DFT results

Within scalar-relativistic r2SCAN, a pair of neutral Ar and Rh atoms in vacuum (for the lowest-energy unrestricted determinant found) is found to have a difference between the numbers of majority- and minority-spin electrons at 0.25 Å of 3, a difference between the numbers of majority- and minority-spin electrons at 0.3 Å of 3, a difference between the numbers of majority- and minority-spin electrons at 0.35 Å of 3, a difference between the numbers of majority- and minority-spin electrons at 0.4 Å of 1, a difference between the numbers of majority- and minority-spin electrons at 0.45 Å of 1 and a difference between the numbers of majority- and minority-spin electrons at 0.5 Å of 1.
Within PBE0-D3(BJ)//ωB97X-D3(BJ), the reaction of MoOF4 with CH3OH to form MoO(CH3O)F3 and HF in the gas phase (remark: the same calculation in ωB97M-V missed its lab check on transition metals' reaction enthalpies) is found to have a ΔH of reaction at 298 K of -10.4 kJ mol⁻¹.
Within rev-vdW-DF2//r2SCAN+rVV10, the removal of one surface atom as CuO(g) on O-adsorbed Cu(111) (θ = 13.7 O/nm², initially adsorbate-free surface) (0.66 nm² surface cell) (remark: not checked against measurements; a rebuilt layer, which a real surface needn't reach; an upper bound; r2SCAN+rVV10's magnetism here may be an artefact) is found to have an E_rem, lowest value among the sites found, any ligands sourced from the surface of 4.94 eV.
Within r2SCAN on r2SCAN+rVV10 geometries, an N atom (in C12H31N4W; bonded to C and W; N-C 1.43 Å, N-W 1.76 Å) of reacted W(NtBu)2(NMe2)2 (turned into C12H31N4W (with H from the slab, on O)) on alpha-quartz SiO2(0001) bearing 9.7 geminal silanol groups per square nanometer (coverage = 0.70/nm2) (remark: other products may be lower) is found to have a Bader atomic charge q(N) in the electronic ground state of -1.22 e, a N Bader charge (core-hole state, incl. hole charge) of -1.11 e and a change in adsorbate Bader electron population from the ground state to the core-hole state (overestimates electron transfer) of 0.12.
Within transition-state theory on rev-vdW-DF2//r2SCAN+rVV10 (no better than guessing on published processes), the initial uptake of methoxo(methyl)bis(methylcyclopentadienyl)hafnium after the inhibitor bis(dimethylamino)dimethylsilane (100 Pa; a full layer wherever it stays) on bare Cu(111) surface relative to amorphous SiO2 with 4.1 OH nm⁻² (precursor gas at 10 Pa) (remark: this method missed its lab check on sticking probabilities; first steps on ideal surfaces, not a film's selectivity; one patch of a glass that a learned potential made; the limits are for a further step that takes 1 s or no time; the reference surface relaxed to a lower form; the slab has a lower form; this approach missed its lab check on selectivity; uptake on Cu(111) may be too high; uptake on SiO2 may be too high) is found to have a lower limit of log10 of the uptake-rate ratio Cu(111)/SiO2 at 150 °C of 2.9, a lower limit of log10 of the uptake-rate ratio Cu(111)/SiO2 at 250 °C of 2.1, an upper estimate of log10 of the uptake rate on Cu(111) relative to SiO2 at 150 °C of 11.2 and an upper estimate of log10 of the uptake rate on Cu(111) relative to SiO2 at 250 °C of 8.8.
The reaction OH* + AcOH → OAc* + H2O (AcOH = acetic acid) on β-Si3N4(0001) slab carrying 6.0 OH and 6.0 NH surface groups per nm² (1.50 nm² supercell) was studied in optB88-vdW//r2SCAN+rVV10 (remark: r2SCAN+rVV10 missed its lab check on barriers; the slab has a lower form), where its E_TS − E_IS, with the adsorbed state as initial state (IS) equals 1.77 eV and its energy of the transition state with respect to the separated reactants equals 0.94 eV.
Within RPBE ΔSCF on r2SCAN+rVV10 geometries, a surface Ti atom (bonded to 8 Si, and to Cl of the adsorbate; level with the adsorbate-free surface's top heavy atom; one of 2 alike) beside reacted TaCl5 (split into Cl4Ta (on Si and Ti) and Cl (on Ti)) on clean C54-TiSi2(001) (coverage = 0.64/nm2) (remark: its lab check passed, but had no case like this; the thin slab distorts; the surface is metastable, as it has a lower form; its calibration, in a metal, may not carry over; other products may be lower) is found to have a Ti 2p3/2 core-level binding energy relative to E_F (calibrated against one experimental peak) of 453.94 eV.
Rh(PF3)3* → Rh(PF3)2* + PF3* on Al/Rh-terminated RhAl(110) was studied in rev-vdW-DF2, where its stretched Rh-P bond length in the TS geometry (bond breaking) equals 2.35 Å, its magnitude of the TS imaginary frequency with the slab atoms held fixed equals 38 1/cm, its net atomic Bader charges summed over the adsorbate in the transition state equals -0.76 e and its ZPE correction to the forward barrier equals -0.02 eV.